formula	symmetry	functional	result
Y3Au2	P4/mbm	LDA	volumetric mass density 9.30 g/cm^3; DOS at the Fermi level 1.10 per eV per atom
BaNiHfSe3	Cmcm	r²SCAN+rVV10	volumetric mass density 7.48 g/cm^3; atomisation energy per atom 5.17 eV/atom; DOS at the Fermi level 0.155 per eV per atom
SrRhTl3	Pm-3m	r2SCAN	volumetric mass density 9.22 g/cm^3; atomisation energy per atom 2.86 eV/atom; DOS at the Fermi level 0.698 per eV per atom
Tm4Pt17Al3	Cm	r2SCAN	volumetric mass density 17.55 g/cm^3; formation energy with respect to competing phases 36 meV atom⁻¹; DOS at the Fermi level 0.44 per eV per atom
Ce2BeSi3	P-6m2	PBE	volumetric mass density 5.39 g/cm^3; formation energy with respect to competing phases -17 meV atom⁻¹; atomisation energy per atom 4.97 eV/atom; DOS at the Fermi level 1.38 per eV per atom
CaGa	Cmcm	r2SCAN	volumetric mass density 3.54 g/cm^3; formation energy with respect to competing phases -3 meV atom⁻¹; atomisation energy per atom 3.00 eV/atom; DOS at the Fermi level 0.44 per eV per atom
ThCu2	P6/mmm	r2SCAN	volumetric mass density 10.36 g/cm^3; formation energy with respect to competing phases -31 meV atom⁻¹; atomisation energy per atom 4.76 eV/atom; DOS at the Fermi level 0.61 per eV per atom
Cu3HgTeI3	C2221	r²SCAN+rVV10	volumetric mass density 6.48 g/cm^3; formation energy with respect to competing phases 42 meV atom⁻¹; atomisation energy per atom 2.66 eV/atom